With HSE06 ΔSCF on r2SCAN+rVV10 geometries, we obtain for a C atom (in C12H15HfO; bonded to 3 H and C; one of 2 alike) of the adsorbed product of the step O-Hf(MeCp)2(OMe)* + H2O + H2O → O-Hf(MeCp)2(OH)* + MeOH + H2O (earlier: Hf(MeCp)2Me(OMe) binds at O-H and loses Me as CH4) on α-cristobalite SiO$_2$(101) surface with 4.9 single silanol groups per nm² (surface concentration Γ = 0.61 nm⁻²) (remark: not checked against measurements; the product may have lower forms) a core-level C 1s binding-energy shift (relative to C bonded to 3 H and C in gaseous Hf(MeCp)2Me(OMe)) of 0.23 eV.
With PBEsol ΔSCF on r2SCAN+rVV10 geometries, we obtain for a C atom (bonded to 3 H and N; one of 4 alike) of intact adsorbed Mo(NtBu)2(NMe2)2 on hydroxylated m-HfO$_2$(-111) with terminal and bridging OH coverages of 2.3 and 2.3 nm⁻² (surface concentration Γ = 0.57 nm⁻²) (remark: not checked against measurements) a core-level C 1s binding-energy shift (relative to C bonded to 3 H and N in gaseous Mo(NtBu)2(NMe2)2) of -0.90 eV.
Calculations on a C atom (bonded to 3 H and C; 2.4 Å above the adsorbate-free surface's top heavy atom) of intact adsorbed acetylacetone (enol) on hydroxylated (0001)-oriented α-Al$_2$O$_3$ slab with 5.1 singly coordinated and 5.1 bridging OH groups per nm² (surface concentration Γ = 0.73 nm⁻²) with r2SCAN ΔSCF on r2SCAN+rVV10 geometries (remark: not checked against measurements; a bond of the surface opens) yield a core-level C 1s binding-energy shift (relative to C bonded to 3 H and C in gaseous Hacac, 1.49 Å from its heavy neighbour) of 0.71 eV, an initial-state part of the C 1s shift (relative to C bonded to 3 H and C in gaseous Hacac, 1.49 Å from its heavy neighbour) of 1.53 eV and a final-state (screening) part of the C 1s shift (relative to C bonded to 3 H and C in gaseous Hacac, 1.49 Å from its heavy neighbour) of -0.82 eV.